Simulation summary

1. LiCaUF₈ (space group I-4, tetragonal): harmonic phonons (r2SCAN+U, with PBEsol+U's Born charges) r2SCAN+U frequency of the lowest zone-center optical mode (imaginary reported as negative) 98 cm⁻¹, mean phonon wavenumber at the r²SCAN+U level 270 cm⁻¹, zero-point vibrational energy (ZPVE) calculated with r2SCAN+U 50.2 meV/atom, upper limit of the r²SCAN+U phonon spectrum 569 cm⁻¹, 1D u_rms(F) at 0 K (r2SCAN+U) 0.0675 Å, average force constant of fluorine (r²SCAN+U) 106 N/m